Computed values

Formula & Space group & Functional & Remark & Magnetic moment [μB per atom] \\
\hline
MgHf₁₂PbGe₄C₆ & #174 & r²SCAN & - & 0.00 \\
Hf₄Sb₂N₃ & #164 & r²SCAN & - & 0.00 \\
strontium iridium boride (SrIr₂B₂) & #70 & r²SCAN & - & 0.00 \\
MnTi3O8 & C2/m & r2SCAN+U & the magnetic order is undecided & 0.25 \\
Rb₃Ti₈O₈N₄ & #164 & r²SCAN & - & 0.00 \\
RbLa₄Sb₃S₂ & #160 & r2SCAN+rVV10 & - & 0.00 \\
Ca₈HgGe₁₅O₄₀ & #8 & HSEsol & - & 0.00 \\
BaCuSi & Pnma & r²SCAN & - & 0.00 \\
Mn₁₁CoP₂₃N & #1 & r²SCAN & - & 0.02 \\
Y₃O₄F & #36 & r²SCAN & - & 0.00 \\
Li7MgScHf6N12 & C2 & r²SCAN & - & 0.00 \\
CsMg₄SbTe₃ & #4 & optB86b-vdW & - & 0.00 \\
Na₄Ca₂GeSe₂ & #164 & r²SCAN & - & 0.00 \\
thallium lutetium vanadium oxide (TlLu₃V₄O₁₆) & #115 & r²SCAN & - & 0.00 \\
tantalum tungsten molybdenum arsenide (Ta₂W₃Mo₂As₂) & #139 & r2SCAN+rVV10 & - & 0.00 \\
Ba3Al2Te6 & R-3c & HSE06 & - & 0.00 \\